Calculated properties

Formula, Space group, System, Functional, Remark, Result, expt.
SrAg5, F-43m, -, GGA-PBEsol, -, Poisson's ratio (Voigt–Reuss–Hill average) 0.384; polycrystalline longitudinal sound velocity 3.466 km s⁻¹; transverse wave speed cT in a polycrystalline solid 1.505 km s⁻¹; Debye temperature from elastic constants 186.3 K, -
HfNi4Li, F-43m, -, r²SCAN, -, Poisson's ratio (Voigt–Reuss–Hill average) 0.294; polycrystalline longitudinal sound velocity 5.422 km s⁻¹; transverse wave speed cT in a polycrystalline solid 2.927 km s⁻¹; Debye temperature from elastic constants 419.7 K, -
K2BiRuO6, Fm-3m, -, GGA-PBEsol, doubtful: two programs disagree under PBEsol, Poisson's ratio (Voigt–Reuss–Hill average) 0.303; polycrystalline longitudinal sound velocity 5.575 km s⁻¹, -
cubic TaMo2, "Fd-3m, no. 227", -, r²SCAN, -, Poisson's ratio (Voigt–Reuss–Hill average) 0.392; polycrystalline longitudinal sound velocity 5.161 km s⁻¹; transverse wave speed cT in a polycrystalline solid 2.178 km s⁻¹; Debye temperature from elastic constants 285.1 K, -
cubic Hf3Pd, "Pm-3n, no. 223", -, r²SCAN, -, Poisson's ratio (Voigt–Reuss–Hill average) 0.388; polycrystalline longitudinal sound velocity 3.647 km s⁻¹; transverse wave speed cT in a polycrystalline solid 1.561 km s⁻¹; Debye temperature from elastic constants 194.6 K, -
Sc4PbTe3, Pm-3m, -, r²SCAN, -, Poisson's ratio (Voigt–Reuss–Hill average) 0.260; polycrystalline longitudinal sound velocity 4.361 km s⁻¹; transverse wave speed cT in a polycrystalline solid 2.482 km s⁻¹; Debye temperature from elastic constants 278.0 K, -
cubic Ni3AuO, "Pm-3m, no. 221", -, r²SCAN, -, Poisson's ratio (Voigt–Reuss–Hill average) 0.379; polycrystalline longitudinal sound velocity 4.878 km s⁻¹; transverse wave speed cT in a polycrystalline solid 2.152 km s⁻¹; Debye temperature from elastic constants 322.3 K, -
rock salt beryllium oxide, -, -, optPBE-vdW, -, Poisson's ratio (Voigt–Reuss–Hill average) 0.263, "BeO (P63mc): Poisson's ratio = 0.26 (ceramic, 99.5% BeO)"
cubic SrGeH6, "Fm-3m, no. 225", -, GGA-PBEsol, -, Poisson's ratio (Voigt–Reuss–Hill average) 0.318; polycrystalline longitudinal sound velocity 4.498 km s⁻¹; transverse wave speed cT in a polycrystalline solid 2.323 km s⁻¹; Debye temperature from elastic constants 305.4 K, -
cubic CsTaCl6 (cesium hexachlorotantalate), "F-43m, no. 216", -, GGA-PBEsol, -, Poisson's ratio (Voigt–Reuss–Hill average) 0.334; polycrystalline longitudinal sound velocity 1.613 km s⁻¹; transverse wave speed cT in a polycrystalline solid 0.805 km s⁻¹; Debye temperature from elastic constants 83.19 K, -
cubic Rb3CrH6, "Fm-3m, no. 225", -, N12, -, Poisson's ratio (Voigt–Reuss–Hill average) 0.269; polycrystalline longitudinal sound velocity 3.482 km s⁻¹; transverse wave speed cT in a polycrystalline solid 1.959 km s⁻¹; Debye temperature from elastic constants 252.8 K, -
cubic NiF3 (nickel trifluoride), "Pm-3m, no. 221", lattice fixed to that of TiF3, MACE-MPA-0 (machine-learned potential), -, Poisson's ratio (Voigt–Reuss–Hill average) 0.184; polycrystalline longitudinal sound velocity 5.497 km s⁻¹; transverse wave speed cT in a polycrystalline solid 3.420 km s⁻¹; Debye temperature from elastic constants 449.9 K, -
cubic NbMo15, "Pm-3m, no. 221", -, GGA-PBEsol, -, Poisson's ratio (Voigt–Reuss–Hill average) 0.308; polycrystalline longitudinal sound velocity 6.521 km s⁻¹; transverse wave speed cT in a polycrystalline solid 3.435 km s⁻¹; Debye temperature from elastic constants 459.4 K, -
antiperovskite Cu4N, -, -, GGA-PBEsol, -, Poisson's ratio (Voigt–Reuss–Hill average) 0.347; polycrystalline longitudinal sound velocity 5.450 km s⁻¹; transverse wave speed cT in a polycrystalline solid 2.636 km s⁻¹; Debye temperature from elastic constants 396.4 K, -
RuPd3, Pm-3m, -, r²SCAN, -, Poisson's ratio (Voigt–Reuss–Hill average) 0.318; polycrystalline longitudinal sound velocity 5.367 km s⁻¹; transverse wave speed cT in a polycrystalline solid 2.772 km s⁻¹; Debye temperature from elastic constants 378.3 K, -
cubic CaB6 (calcium hexaboride), "Pm-3m, no. 221", lattice fixed to that of BaB6, r²SCAN, -, Poisson's ratio (Voigt–Reuss–Hill average) 0.206; polycrystalline longitudinal sound velocity 9.806 km s⁻¹; transverse wave speed cT in a polycrystalline solid 5.963 km s⁻¹; Debye temperature from elastic constants 879.2 K, unstrained CaB6 (Pm-3m): Debye temperature = 1085 K
VSn, P213, -, GGA-PBEsol, -, Poisson's ratio (Voigt–Reuss–Hill average) 0.370; polycrystalline longitudinal sound velocity 4.793 km s⁻¹; transverse wave speed cT in a polycrystalline solid 2.176 km s⁻¹; Debye temperature from elastic constants 282.3 K, -
cubic Y2Ni2O7, "Fd-3m, no. 227", -, GGA-PBEsol, -, Poisson's ratio (Voigt–Reuss–Hill average) 0.277; polycrystalline longitudinal sound velocity 7.739 km s⁻¹; transverse wave speed cT in a polycrystalline solid 4.296 km s⁻¹; Debye temperature from elastic constants 648.2 K, -
orthorhombic NiPd3, "Cmmm, no. 65", lattice fixed to that of PtPd3, r²SCAN, -, Poisson's ratio (Voigt–Reuss–Hill average) 0.318; polycrystalline longitudinal sound velocity 4.395 km s⁻¹; transverse wave speed cT in a polycrystalline solid 2.270 km s⁻¹; Debye temperature from elastic constants 307.0 K, -
cubic Ba6SnO8, "Fm-3m, no. 225", lattice fixed to that of Sr6SnO8, GGA-PBEsol, -, Poisson's ratio (Voigt–Reuss–Hill average) 0.375; polycrystalline longitudinal sound velocity 5.658 km s⁻¹; transverse wave speed cT in a polycrystalline solid 2.531 km s⁻¹; Debye temperature from elastic constants 329.6 K, -
NbPt2, Fd-3m, -, r²SCAN, -, Poisson's ratio (Voigt–Reuss–Hill average) 0.297; polycrystalline longitudinal sound velocity 5.100 km s⁻¹; transverse wave speed cT in a polycrystalline solid 2.741 km s⁻¹; Debye temperature from elastic constants 357.8 K, -
cubic Hf7AlN2, "Fm-3m, no. 225", -, r²SCAN, -, Poisson's ratio (Voigt–Reuss–Hill average) 0.304; polycrystalline longitudinal sound velocity 4.564 km s⁻¹; transverse wave speed cT in a polycrystalline solid 2.422 km s⁻¹; Debye temperature from elastic constants 309.6 K, -